Calculated properties

Within r²SCAN on HSE06 geometries, a Si_{La}-V_{La} pair in A-La2O3 (charge -1, spin 1/2, about C1 symmetry, nucleus: La with 7 O at 2.37 to 3.04 Å, 3.04 Å from the atom with the most spin) (remark: this charge is never the stable one; the isotropic part lacks core polarization) is found to have a ¹³⁹La isotropic hyperfine coupling constant of -0.38 MHz and a b(¹³⁹La) (A∥ = a_iso + 2b) of 1.86 MHz.